Compound  Space group  Case  Functional  Remark  Result
Ti5Ge3  P63/mcm  r2SCAN structure  r2SCAN  -  product of bulk resistivity and electron mean free path for current along a, with constant mean free path 29.2 ×10⁻¹⁶ Ω m²; ρλ along the c axis at constant λ 16.9 ×10⁻¹⁶ Ω m²; product of bulk resistivity and electron mean free path ρ_0λ (constant λ, conductivity averaged over directions) 23.5 ×10⁻¹⁶ Ω m²
LaZn4  Cmcm  r2SCAN-relaxed structure, c < a < b  HSE06  -  product of bulk resistivity and electron mean free path for current along a, with constant mean free path 18.9 ×10⁻¹⁶ Ω m²; resistivity–mean free path product for transport along b, constant-λ approximation 18.7 ×10⁻¹⁶ Ω m²; ρλ along the c axis at constant λ 14.7 ×10⁻¹⁶ Ω m²; product of bulk resistivity and electron mean free path ρ_0λ (constant λ, conductivity averaged over directions) 17.2 ×10⁻¹⁶ Ω m²
NbPtGe  Pnma  r²SCAN geometry, b < a < c setting  r2SCAN + spin-orbit coupling  -  product of bulk resistivity and electron mean free path for current along a, with constant mean free path 23.9 ×10⁻¹⁶ Ω m²; resistivity–mean free path product for transport along b, constant-λ approximation 25.4 ×10⁻¹⁶ Ω m²; ρλ along the c axis at constant λ 20.1 ×10⁻¹⁶ Ω m²; product of bulk resistivity and electron mean free path ρ_0λ (constant λ, conductivity averaged over directions) 22.9 ×10⁻¹⁶ Ω m²
Rh2Ga9  P21/c  r2SCAN structure, axes b < a < c  r2SCAN + spin-orbit coupling  -  product of bulk resistivity and electron mean free path ρ_0λ (constant λ, conductivity averaged over directions) 27.0 ×10⁻¹⁶ Ω m²
monoclinic LaPt2Ge2  P2_1/c  r2SCAN-relaxed structure, b < c < a  r2SCAN + spin-orbit coupling  -  product of bulk resistivity and electron mean free path ρ_0λ (constant λ, conductivity averaged over directions) 22.5 ×10⁻¹⁶ Ω m²
BaPdAs  P-6m2  r2SCAN-relaxed structure  r2SCAN  without dispersion, so weakly bound layers or chains may lie too far apart  product of bulk resistivity and electron mean free path for current along a, with constant mean free path 12.9 ×10⁻¹⁶ Ω m²; ρλ along the c axis at constant λ 111 ×10⁻¹⁶ Ω m²; product of bulk resistivity and electron mean free path ρ_0λ (constant λ, conductivity averaged over directions) 18.3 ×10⁻¹⁶ Ω m²
Heusler LuPd2Sn  -  r2SCAN-relaxed structure  HSE06  -  ρ₀λ product (constant mean free path approximation) 13.7 ×10⁻¹⁶ Ω m²
LuRhIn  Pnma  r²SCAN geometry, b < a < c setting  HSE06  -  product of bulk resistivity and electron mean free path for current along a, with constant mean free path 18.5 ×10⁻¹⁶ Ω m²; resistivity–mean free path product for transport along b, constant-λ approximation 11.1 ×10⁻¹⁶ Ω m²; ρλ along the c axis at constant λ 40.4 ×10⁻¹⁶ Ω m²; product of bulk resistivity and electron mean free path ρ_0λ (constant λ, conductivity averaged over directions) 17.7 ×10⁻¹⁶ Ω m²
AlB2-type ScB2  -  -  PBEsol  not checked against measurements  product of bulk resistivity and electron mean free path for current along a, with constant mean free path 9.16 ×10⁻¹⁶ Ω m²; ρλ along the c axis at constant λ 11.0 ×10⁻¹⁶ Ω m²; direction-averaged ρ₀λ product (constant mean free path approximation) 9.71 ×10⁻¹⁶ Ω m²
LaRhSi  P2_13  r2SCAN-relaxed structure  r2SCAN  -  ρ₀λ product (constant mean free path approximation) 37.8 ×10⁻¹⁶ Ω m²
PdH  Fm-3m  r2SCAN structure  r2SCAN + spin-orbit coupling  the lattice has imaginary phonons at 295 K in one or more functionals  ρ₀λ product (constant mean free path approximation) 8.96 ×10⁻¹⁶ Ω m²
LuPd2Si  Pnma  r2SCAN structure, axes c < b < a  r2SCAN + spin-orbit coupling  -  product of bulk resistivity and electron mean free path for current along a, with constant mean free path 36.1 ×10⁻¹⁶ Ω m²; resistivity–mean free path product for transport along b, constant-λ approximation 19.1 ×10⁻¹⁶ Ω m²; ρλ along the c axis at constant λ 45.5 ×10⁻¹⁶ Ω m²; product of bulk resistivity and electron mean free path ρ_0λ (constant λ, conductivity averaged over directions) 29.4 ×10⁻¹⁶ Ω m²
L21 ScNi2Ga  -  -  RPBE  not checked against measurements  ρ₀λ product (constant mean free path approximation) 8.97 ×10⁻¹⁶ Ω m²
CaCu5-type LaCu5  P6/mmm  -  HSE06  not checked against measurements  product of bulk resistivity and electron mean free path for current along a, with constant mean free path 14.2 ×10⁻¹⁶ Ω m²; ρλ along the c axis at constant λ 6.45 ×10⁻¹⁶ Ω m²; direction-averaged ρ₀λ product (constant mean free path approximation) 10.1 ×10⁻¹⁶ Ω m²
LiCu2Ge  Fm-3m  -  RPBE  not checked against measurements  ρ₀λ product (constant mean free path approximation) 9.86 ×10⁻¹⁶ Ω m²
Rb3Cu8Se6  C2/m  r2SCAN-relaxed structure, b < c < a  r2SCAN  -  product of bulk resistivity and electron mean free path ρ_0λ (constant λ, conductivity averaged over directions) 54.3 ×10⁻¹⁶ Ω m²